Simulation summary

8H-SiC (P63mc, no. 186), Nb substitutional on Si (site 2 of 4), 4.17% Nb-doped by GFN1-xTB (tight binding) → calculated HOMO-LUMO energy gap ΔEHL 0.000 eV
MoMnAs, (110) film, about 8 Å thick (on the ordered crystal's own axes), with Ti for the outermost Mn by HSE06 → calculated electronic band gap 0.00 eV
intermetallic WPd4Au (Pmmm, no. 47), Li substitutional on Pd (next to 4 Au, 7 Pd and 1 W), 1 out of 24 by PBEsol → average DOS within approximately ±0.4 eV of the Fermi level 0.580 states/eV per atom
Hf3SiN, thin film exposing the (110) face, thickness: approx. 10 Å, indexing: ordered cell, substitution: Ti for outermost Hf by vdW-DF2 → WF 4.04 eV
Ti3Pd5 (P4/mmm), Cd substituting for Pd (next to 2 Pd and 8 Ti), 1 in 20 by SevenNet-l3i5 (machine-learned potential) → energy of substitution 1.22 eV
Cs2SbOF5 (I4mm, no. 107), K substitutional on Cs, 1 out of 8 by PET-MAD-S 1.6 (machine-learned potential) → energy of substitution 0.34 eV
Ta4B3Sn (P63/mmc, no. 194), neutral B vacancy (site 2 of 2), relative to the pure elements, supercell of 48 atoms by PBEsol → energy of formation 2.36 eV
chromium silver sulfide Cr2AgS4 (C2/m, no. 12) by LDA → average DOS within approximately ±0.2 eV of the Fermi level 0.409 states/eV per atom, degree of spin polarisation around EF 90.46 %, highest spin magnetic moment among all atomic sites 2.627 μB
nickel fluoride NiF3, thin film exposing the (11-20) face, approx. thickness 10 Å, Cl instead of the outermost F by HSE06 → electron affinity (EA) 6.56 eV
Sc3AgIn2 (P-3m1), (10-10) surface, 8.5 Å film by r²SCAN+rVV10 → calculated electronic band gap 0.00 eV
vanadium manganese cobalt silicide V2Mn3CoSi2 (R3m, no. 160) by PBEsol → ΔEf -0.61 eV per atom
scandium manganese silicide ScMnSi (P4/nmm, no. 129), (1 0 0) face, 3.7 Å thick layer by PBEsol → WF 3.70 eV